DFT results

formula & symmetry & case & functional & result & measured \\
\hline
tetragonal Al$_{2}$SiTe & I-42d & - & DFT (r2SCAN) & density 3.30 g/cm³; energy above competing phases 36 meV/atom; cohesive energy 3.73 eV/atom & - \\
orthorhombic Hf$_{2}$AlSi & Amm2 & - & DFT (r2SCAN) & density 9.52 g/cm³; energy above competing phases 51 meV/atom; cohesive energy 5.91 eV/atom; states at Fermi level 0.47 per eV per atom & - \\
orthorhombic PrMg$_{4}$Ga$_{2}$ & Cmmm & - & DFT (r2SCAN) & density 4.01 g/cm³; energy above competing phases 8 meV/atom; states at Fermi level 0.40 per eV per atom & - \\
orthorhombic Zn$_{3}$Zr$_{2}$O$_{7}$ & Cmc2$_{1}$ & - & r2SCAN+rVV10 & density 5.96 g/cm³; energy above competing phases 111 meV/atom; cohesive energy 5.68 eV/atom & - \\
tetragonal Sc$_{2}$Ni$_{2}$Sn & P4/mbm & - & DFT (r2SCAN) & density 6.44 g/cm³; energy above competing phases 13 meV/atom; cohesive energy 4.70 eV/atom; states at Fermi level 0.70 per eV per atom & - \\
monoclinic Zr$_{5}$S$_{2}$ & C2/c & - & DFT (r2SCAN) & density 6.28 g/cm³; energy above competing phases 58 meV/atom; cohesive energy 5.92 eV/atom; states at Fermi level 0.56 per eV per atom & - \\
RaNb2O6 & C2221 & - & DFT (r2SCAN) & density 6.59 g/cm³; energy above competing phases -71 meV/atom; cohesive energy 6.57 eV/atom & - \\
orthorhombic La$_{2}$YIr & Pnma & - & DFT (r2SCAN) & density 7.63 g/cm³; energy above competing phases 29 meV/atom; cohesive energy 5.31 eV/atom; states at Fermi level 0.89 per eV per atom & - \\
HfTa5Mo6 & Immm & - & r2SCAN+rVV10 & density 13.74 g/cm³; energy above competing phases 34 meV/atom; cohesive energy 7.19 eV/atom; states at Fermi level 0.82 per eV per atom & - \\
monoclinic Cd$_{2}$As$_{3}$I & C2/c & - & DFT (r2SCAN) & density 5.87 g/cm³; energy above competing phases -11 meV/atom; cohesive energy 2.31 eV/atom & - \\
triclinic Au$_{2}$V$_{2}$O$_{7}$ & P-1 & - & r2SCAN+U & density 5.79 g/cm³; energy above competing phases 81 meV/atom & - \\
three-layer Aurivillius La$_{2}$Bi$_{2}$Ti$_{3}$O$_{12}$ & - & - & r2SCAN+rVV10 & density 7.20 g/cm³; energy above competing phases -3 meV/atom; cohesive energy 6.35 eV/atom & - \\
Bi8Se3 & R-3m & - & r2SCAN+rVV10 & density 8.91 g/cm³; energy above competing phases 7 meV/atom; cohesive energy 2.78 eV/atom; states at Fermi level 0.06 per eV per atom & - \\
CsCl-type ScZn & - & - & DFT (r2SCAN) & density 4.96 g/cm³; energy above competing phases -56 meV/atom; cohesive energy 3.16 eV/atom; states at Fermi level 0.75 per eV per atom & - \\
GaGeSb & P-3m1 & - & r2SCAN+rVV10 & density 5.49 g/cm³; energy above competing phases 83 meV/atom; cohesive energy 3.35 eV/atom; states at Fermi level 0.05 per eV per atom & - \\
Cd2Si2As3P & C2 & - & DFT (r2SCAN) & density 4.80 g/cm³; energy above competing phases 3 meV/atom; cohesive energy 3.15 eV/atom & - \\
M'-type YTaO$_{4}$ & - & - & DFT (r2SCAN) & density 7.52 g/cm³; energy above competing phases -65 meV/atom; cohesive energy 7.44 eV/atom & YTaO4 (M' monoclinic, P2/c): density 7.55 g/cm³ (lightly doped phosphor) \\
Y5Pb3 & P63/mcm & - & DFT (r2SCAN) & density 7.52 g/cm³; energy above competing phases -73 meV/atom; cohesive energy 4.38 eV/atom; states at Fermi level 0.49 per eV per atom & - \\
rhombohedral Ti$_{2}$V(PO$_{4}$)$_{3}$ & R3c & - & r2SCAN+U & density 3.23 g/cm³; energy above competing phases 14 meV/atom & - \\
rhombohedral Sr$_{3}$V$_{2}$O$_{8}$ & R-3 & spin-restricted & r2SCAN+rVV10 & density 4.53 g/cm³; cohesive energy 6.14 eV/atom & - \\
tetragonal AgCuZnSiTe$_{4}$ & I-4 & - & DFT (r2SCAN) & density 5.72 g/cm³; energy above competing phases 0 meV/atom; cohesive energy 2.98 eV/atom & - \\
HoFe2Al & Pmma & - & DFT (r2SCAN) & density 7.42 g/cm³; energy above competing phases -7 meV/atom; states at Fermi level 0.47 per eV per atom & - \\
tetragonal CoPt$_{8}$ & I4/mmm & - & DFT (r2SCAN) & density 20.00 g/cm³; energy above competing phases -7 meV/atom; cohesive energy 5.65 eV/atom; states at Fermi level 1.05 per eV per atom & - \\
hexagonal WC & P-6m2 & - & DFT (r2SCAN) & density 15.61 g/cm³; energy above competing phases -172 meV/atom; cohesive energy 7.97 eV/atom; states at Fermi level 0.14 per eV per atom & density 15.7 g/cm³ (simple hexagonal), cohesive energy 8.31 eV per atom (hexagonal, atomization energy from thermochemical data at 298 K) \\
Hg3ZnSe4 & I-42m & - & r2SCAN+rVV10 & density 7.51 g/cm³; energy above competing phases 24 meV/atom; cohesive energy 2.21 eV/atom; states at Fermi level 0.00 per eV per atom & - \\
DyCuOSe & P4/nmm & - & r2SCAN+rVV10 & density 8.33 g/cm³; energy above competing phases 3 meV/atom & - \\
orthorhombic Sc$_{2}$TiPt$_{3}$ & Immm & - & DFT (r2SCAN) & density 11.40 g/cm³; energy above competing phases -11 meV/atom; cohesive energy 6.18 eV/atom; states at Fermi level 0.48 per eV per atom & - \\
tetragonal Fe$_{5}$Pd & P4/mmm & - & DFT (r2SCAN) & density 8.58 g/cm³; energy above competing phases 0 meV/atom; cohesive energy 4.61 eV/atom; states at Fermi level 0.62 per eV per atom & - \\
tetragonal W$_{2}$AlSi$_{3}$ & P4mm & - & DFT (PBEsol) & density 9.63 g/cm³; energy above competing phases 8 meV/atom; states at Fermi level 0.34 per eV per atom & - \\
FeAsSe & P21/c & - & r2SCAN+rVV10 & density 7.48 g/cm³; energy above competing phases 30 meV/atom; cohesive energy 3.80 eV/atom & density 7.24 g/cm³ (arsenopyrite type, 298 K, X-ray density) \\
tetragonal YMg$_{2}$Pd$_{5}$ & I4/mmm & - & DFT (r2SCAN) & density 8.45 g/cm³; energy above competing phases 24 meV/atom; cohesive energy 4.28 eV/atom; states at Fermi level 0.28 per eV per atom & - \\
monoclinic BaGa$_{2}$O$_{4}$ & P2$_{1}$/m & - & DFT (r2SCAN) & density 6.15 g/cm³; energy above competing phases 109 meV/atom; cohesive energy 5.03 eV/atom & - \\